Computed values

PbCu2O3 in Pmmn was studied in PBEsol, where its transverse speed of sound in a polycrystal equals 1.663 km/s and its elastic Debye temperature equals 230.8 K. trigonal CrMoP2 in P-3m1 (1 + 1 superlattice) was studied in HSEsol, where its transverse speed of sound in a polycrystal equals 5.088 km/s and its elastic Debye temperature equals 716.5 K. NbMo5 in C2/m was studied in PBEsol, where its transverse speed of sound in a polycrystal equals 3.422 km/s and its elastic Debye temperature equals 455.1 K. Within SG4, orthorhombic AsMgP in I212121 (1 + 1 superlattice) is found to have a transverse speed of sound in a polycrystal of 2.248 km/s and an elastic Debye temperature of 267.7 K. Within PET-OMAD-S (machine-learned potential), Ga4P2SbAs in Cm (1 + 1 superlattice) is found to have a transverse speed of sound in a polycrystal of 2.749 km/s and an elastic Debye temperature of 321.6 K. CaMgSbH in P-6m2 was studied in PBEsol, where its transverse speed of sound in a polycrystal equals 2.266 km/s and its elastic Debye temperature equals 277.8 K. triclinic ordered In0.25Al0.5Ga0.25As0.25P0.25Sb0.5 in P1 (1 + 1 superlattice) was studied in PET-OMat-S (machine-learned potential), where its transverse speed of sound in a polycrystal equals 2.624 km/s and its elastic Debye temperature equals 288.8 K. Within PBEsol, orthorhombic Ge2Ni in Pnnm is found to have a transverse speed of sound in a polycrystal of 2.789 km/s and an elastic Debye temperature of 375.1 K. Rb2Zn2AsP in P-6m2 (1 + 1 superlattice) was studied in r2SCAN, where its transverse speed of sound in a polycrystal equals 2.536 km/s and its elastic Debye temperature equals 277.8 K. Within r2SCAN, MnCo2Sn in P4/mmm is found to have a transverse speed of sound in a polycrystal of 3.126 km/s and an elastic Debye temperature of 436.4 K. orthorhombic CoMoRhTa in Pmmm was studied in PBEsol, where its transverse speed of sound in a polycrystal equals 2.801 km/s and its elastic Debye temperature equals 388.3 K. Within PBEsol, tetragonal Co4CuMnSn2 in P4/mmm (1 + 1 superlattice) is found to have a transverse speed of sound in a polycrystal of 2.715 km/s and an elastic Debye temperature of 388.8 K. tetragonal Pt2Si in I4/mmm was studied in PBEsol, where its transverse speed of sound in a polycrystal equals 2.136 km/s and its elastic Debye temperature equals 288.6 K. Within PBEsol, monoclinic ordered Cs0.5Rb0.5CN in Pc (2 + 2 superlattice) is found to have a transverse speed of sound in a polycrystal of 1.313 km/s and an elastic Debye temperature of 154.9 K. orthorhombic B2CoPd in Pmc21 (1 + 1 superlattice) was studied in r2SCAN, where its transverse speed of sound in a polycrystal equals 3.222 km/s and its elastic Debye temperature equals 516.0 K. monoclinic AgBa2IrS4 in C2/m (1 + 1 superlattice) was studied in PBEsol, where its transverse speed of sound in a polycrystal equals 1.855 km/s and its elastic Debye temperature equals 212.2 K. monoclinic Al3AsGa3N3P2 in Pm (1 + 1 superlattice) was studied in SevenNet-0 (machine-learned potential), where its transverse speed of sound in a polycrystal equals 2.872 km/s and its elastic Debye temperature equals 380.2 K. Within PBEsol, hexagonal CeCuSi in P63/mmc is found to have a transverse speed of sound in a polycrystal of 2.790 km/s and an elastic Debye temperature of 346.0 K. Within PBEsol, orthorhombic O4RuW in Cmmm (1 + 1 superlattice) is found to have a transverse speed of sound in a polycrystal of 3.563 km/s and an elastic Debye temperature of 538.2 K. Within HSE06, orthorhombic B2CoSc in Amm2 (remark: doubtful: it relaxed to a cell whose proportions differ from the given one's by over 8%) is found to have a transverse speed of sound in a polycrystal of 4.068 km/s and an elastic Debye temperature of 596.8 K. AlGaN2 in P3m1 (3 + 3 superlattice) was studied in PBEsol, where its transverse speed of sound in a polycrystal equals 4.889 km/s and its elastic Debye temperature equals 729.1 K. Within PBEsol, InCrFCl2 in P4/mmm is found to have a transverse speed of sound in a polycrystal of 2.313 km/s and an elastic Debye temperature of 284.1 K. Within PBEsol, tetragonal ordered Sn0.5Ge0.5S2 in I-4 (1 + 1 superlattice) is found to have a transverse speed of sound in a polycrystal of 1.714 km/s and an elastic Debye temperature of 192.7 K.